| Compound | Symmetry | Case | Functional | Remark | Hole effective mass (harmonic mean over directions) [m0] |
|---|---|---|---|---|---|
| MoO6W | P4mm | - | rSCAN | doubtful | 1.601 |
| HfPtS4 | P2/m | -0.8% uniaxial strain along [001] | rev-vdW-DF2 | - | 0.556 |
| AlGa2P4Y | Pm | - | LDA | - | 0.806 |
| OSn | - | two-dimensional crystal | GLLB-SC | - | 1.171 |
| AlBIn2N4 | I-42m | - | PBE | - | 0.286 |
| Hf2MgO5 | Cmcm | -0.5% biaxial strain in the (010) plane | PBEsol | doubtful | 0.989 |
| S2SnSr | P2_1/c | - | LDA | - | 0.216 |
| AlGaSb2 | Cm | +6.75% shear strain between [100] and [010] | rSCAN | - | 0.109 |